DFT results

formula  space group  theory  remark  ΔHf [eV per atom]
LaLuSc2O6  P4/mmm, #123  SevenNet-0 (machine-learned potential)  -  -3.17
CoFe  P-6m2, #187  revPBE  doubtful: it includes the strain energy of another functional's geometry  0.28